Calculated properties

SrMg$_{2}$P$_{2}$ (P$\bar{3}$m1, trigonal) was studied in DFT (PBEsol), where its electron effective mass equals 0.38 electron masses.